DFT-HSE06 run on SnTe4Y2 (P1), P1 site ordering finished: calculated band gap = 1.1 eV